Simulation summary

Compound & Symmetry & System & Method & Remark & Result \\
\hline
gaseous GeBr2I & - & name: dibromoiodogermyl radical & ωB97M-V//ωB97X-D3(BJ) & not checked against measurements; probably a little low, as the bonds to iodine come out too short & vertical electron affinity 3.01 eV; anion vertical detachment energy 4.25 eV \\
the gas-phase reaction VO(OiPr)3 → VO(OH)(OiPr)2 + propene & - & - & ωB97M-V//PBE0-D3(BJ) & not checked against measurements & activation enthalpy at 298 K (one step) 239.4 kJ/mol; Gibbs energy of activation at 298 K and 1 bar (one step) 232 kJ/mol; Gibbs energy of activation at 500 K and 1 bar (one step) 228 kJ/mol; Gibbs energy of activation at 700 K and 1 bar (one step) 223 kJ/mol \\
gas-phase ligand exchange Ti(N(CH3)2)4 + AlCl3 → Ti(N(CH3)2)3Cl + Al(N(CH3)2)Cl2 & - & - & PBE0-D3(BJ)//ωB97X-D3(BJ) & not checked against measurements & reaction enthalpy at 298 K -56.5 kJ/mol \\
a free-standing (001) film of 6 cation layers cut from polar orthorhombic (Pca21) HfO2 & - & polar axis c, with 2 HF taken up on each face per 26 Å² cell, faces named by its polarization as cut & PBEsol on r2SCAN+rVV10 geometries & not checked against measurements; the film left that phase as it relaxed, and what it became depends on the search; rough, as the bare film leaves this phase & energy change from the bare film (per HF taken up, negative if favorable) -2.034 eV \\
InGaZnO$_4$ (amorphous) & - & In atom (bonded to 6 O; 3.38 Å from the defect) at an O vacancy holding one H (charge +1; as H on metal; the missing O was bonded to 1 In, 1 Ga and 1 Zn; nearest metals In at 1.9 Å, Ga at 2.3 Å, Zn at 2.4 Å, In at 2.8 Å and In at 3.4 Å) & HSE06 on r2SCAN geometries & such values missed their lab check, which had only other elements; a learned potential made the glass & quadrupole coupling C_Q of ¹¹⁵In -219 MHz \\
Si & - & O-F pair (O$_{\mathrm{i}}$–F$_{\mathrm{i}}$), charge 0, spin 1/2, about Cs symmetry, nucleus: Si with 4 Si at 2.35 to 2.37 Å, 3.16 Å from the atom with the most spin, mean of 2 alike & DD-PBE0 on HSE06 geometries & this charge is never the stable one; the isotropic part lacks core polarization & isotropic ²⁹Si hyperfine coupling a -35.8 MHz; axial ²⁹Si hyperfine coupling b (A∥ = a + 2b) 1.12 MHz \\
neutral aqueous hydrolysis of Si(OH)$_3$-F at the Si–F bond & - & 3 further explicit waters, in pure water, associative path & B3LYP-D4/C-PCM & this method missed its lab check & Gibbs energy rise at 25 °C (between the two points that set ωB97M-V's barrier) 71.4 kJ/mol \\
gas-phase dissociation NiCp(allyl)⁺ (rearranged) → NiCp + allyl⁺ & - & - & ωB97M-V//ωB97X-D3(BJ) & not checked against measurements & dissociation energy at 0 K 4.08 eV \\
isolated system of one neutral krypton atom and one neutral indium atom & - & lowest electronic state found, relative to the separate atoms & scalar-relativistic PBE0 & not checked against measurements & interaction energy (2.2 Å apart) 2.801 eV; interaction energy (2.4 Å apart) 1.434 eV; interaction energy (2.6 Å apart) 0.722 eV; interaction energy (2.8 Å apart) 0.350 eV; interaction energy (3 Å apart) 0.158 eV; interaction energy (3.25 Å apart) 0.046 eV \\
gas-phase reaction Nb(OtBu)5 → Nb(OH)(OtBu)4 + Me2C=CH2 & - & - & transition-state theory on ωB97M(2)//ωB97M-V & not checked against measurements & log10 of the high-pressure rate constant in s⁻¹ (200 °C) -8.5; log10 of the high-pressure rate constant in s⁻¹ (300 °C) -4.6; log10 of the high-pressure rate constant in s⁻¹ (400 °C) -1.8 \\
wurtzite Ga$_{0.75}$Sc$_{0.25}$N alloyed with Gd at 2.08% of the cation sites & - & stress-free, one quasi-random Ga35Sc12GdN48 cell, uniform polarization reversal through the layered hexagonal structure & r2SCAN+rVV10 & 4f levels left out & volume per cation site (at the transition state) 23.34 Å³; c/a ratio (at the transition state) 1.334; calculated band gap (at the transition state) 1.93 eV \\
Sc-substituted AlN in the zinc blende structure, with a Sc cation site fraction of 33.3% & - & stress-free, one quasi-random Al32Sc16N48 cell & r2SCAN+rVV10 & not checked against measurements & energy relative to the wurtzite phase 49.6 meV per formula unit \\
Al$_3$Ni & Pnma & 0.2 at.% excess Ni & RPBE + dilute-defect thermodynamics & the same calculation in r2SCAN missed its lab check on diffusion in compounds & effective activation energy at 300 °C of diffusion by the Al vacancy, formation plus migration (along c) 1.47 eV; effective activation energy at 300 °C of diffusion by the Al interstitial, formation plus migration (along c) 2.73 eV; effective activation energy at 300 °C of diffusion by the Ni interstitial, formation plus migration (along c) 1.60 eV \\
wurtzite ZnO with Cd on 4.17% of the cation sites & - & stress-free, one quasi-random Zn46Cd2O48 cell, single domain & HSE06 hybrid DFT & not checked against measurements & piezoelectric constant e33 1.17 C/m²; piezoelectric constant e31 -0.57 C/m²; piezoelectric constant e15 -0.44 C/m²; piezoelectric constant e31,f of a clamped film -1.14 C/m² \\
hafnon (HfSiO$_4$) & - & O vacancy defect (VO), charge -3, spin 1/2, about Cs symmetry, nucleus: O with 1 Si at 1.77 Å and 2 Hf at 2.09 to 2.20 Å, 3.76 Å from the atom with the most spin & HSE06 hybrid DFT & the state is in doubt & isotropic ¹⁷O hyperfine coupling a 2.19 MHz; axial ¹⁷O hyperfine coupling b (A∥ = a + 2b) -1.56 MHz; quadrupole coupling eQVzz/h of ¹⁷O -2.97 MHz; field-gradient asymmetry η 0.40; net spin on the atom (in its Voronoi cell) 0.016 electrons; net p spin on the atom (in its PAW sphere) 0.004 electrons \\
indium zinc oxide (amorphous, 2 In per 1 Zn) & - & O atom (neighbours In at 2.12 Å (which has 5 O), In at 2.18 Å (6 O), In at 2.22 Å (5 O), In at 2.23 Å (6 O); 2.38 Å from the defect) at an O vacancy (charge +2; the missing O was bonded to 3 In and 1 Zn; nearest metals Zn at 1.9 Å, In at 2.1 Å, In at 2.4 Å, In at 2.9 Å and In at 3.3 Å) & r2SCAN meta-GGA & not checked against measurements; a learned potential made the glass; includes a lasting rearrangement of the glass; without the cell's charged background, about 0.2 eV higher per unit of positive charge; with the core hole its sign may differ & initial-state O 1s binding-energy shift (relative to its element's mean in the defect-free film) 0.34 eV; initial-state O 1s binding-energy shift (relative to the same atom without the defect) 0.80 eV \\
gas-phase DEA reaction SiHF$_2$I + e⁻ → SiF$_2$I + H⁻ & - & - & B2GP-PLYP-D3(BJ)//ωB97X-D3(BJ) & not checked against measurements & thermochemical threshold energy at 0 K 3.36 eV \\
Zr-O bond breaking by HCl(aq) in ZrO$_2$ modeled as a Zr(OH)$_2$F-OZr(OH)$_3$ cluster & - & 3 further explicit waters, etchant at 1 mol/L, its parts already together, a path on which the metal first binds the new group & r2SCAN-D4/SMD//B3LYP-D4 & this method missed its lab check; the metal has fewer neighbors than in many solids, so may react far more easily than its film; the metal may hold too few waters; ωB97M-V's barriers on metals are below measured ones; forms with a further bridge, which can be much lower, were left out & Gibbs energy barrier at 25 °C (largest rise from the reactants or any minimum reached first) 48.4 kJ/mol; log10 of the Eyring rate per bond in s⁻¹ (25 °C, 1 mol/L of preassociated etchant) 4.3 \\
amorphous SiOₓ with x = 1.5 (modelled as Si44O66) & - & reaction Si-Si + HF → Si-F + H-Si of one molecule with one Si-Si bond, at one 2.42 Å bond picked for a low transition state, with the attacked Si bonded to 2 O and 2 Si, and the leaving Si to 2 O and 2 Si at angles of 101°, 105° and 125° to the bond, with the molecule beside it, before it reacts & r2SCAN+rVV10 & the glass is a bond-switching model & Bader charge of the attacked Si 1.68 e; Bader charge of the leaving Si 1.65 e; Bader charge of the molecule's F -0.80 e; Bader charge of the transferred H 0.76 e \\
thermal (plasma-free) ALD of Mo on Mo(110), MoO$_2$I$_2$ + HCHO chemistry & - & doses: 10 Pa for 2 s then 100 Pa for 10 s, with 5 s purges & a mean-field microkinetic model on r2SCAN+rVV10//rev-vdW-DF2 (worse than guessing on published processes) & this model missed its lab check; saturation is unsure, as dense layers rebuild the surface; no growth of Mo, with solid C favoured; that may be false, as this functional puts deposition too far uphill & net Mo growth per cycle (100 °C) 0.00 atoms/nm²; net Mo growth per cycle (200 °C) 0.00 atoms/nm²; net Mo growth per cycle (300 °C) 0.00 atoms/nm² \\
gas-phase dissociation GeMe3(tBu)⁺ → GeMe2(tBu)⁺ + CH3 & - & - & ωB97M-V//ωB97X-D3(BJ) & not checked against measurements & dissociation energy at 0 K 1.56 eV \\
bixbyite In2O3 & Ia-3 & vacancy of In, charge +1, spin 1, on the In site with 6 O at a mean 2.19 Å, about C1 symmetry, nucleus: O with 1 O at 1.31 Å and 1 In at 2.47 Å, 3.66 Å from the atom with the most spin, mean of 2 alike & DD-PBE0 on HSE06 geometries & a lower, rearranged state exists; the state is in doubt; the sign means little, as η is near 1 & quadrupole coupling eQVzz/h of ¹⁷O -14.0 MHz \\
interstitial H in amorphous In-Ga-Zn oxide (In:Ga:Zn = 1:3:6) & - & charge -1, with H bonded to In at 1.86 Å, In at 2.12 Å, and 2.62 Å from the nearest O & r2SCAN meta-GGA & a learned potential made the glass; this method's wavenumbers just missed their lab check & highest harmonic wavenumber of H 1390 cm-1; Bader charge of H -0.45 e \\
Ge(100) slab with O surface coverage of 9.4 atoms per square nanometre, built from the bare p(2×2) surface with buckled dimers & - & removal of one surface atom as GeO(g), 1.28 nm² cell & RPBE//r2SCAN+rVV10 & not checked against measurements; a rebuilt layer, which a real surface needn't reach; an upper bound & removal energy (at the easiest site found, with any ligands taken from the surface) 2.39 eV \\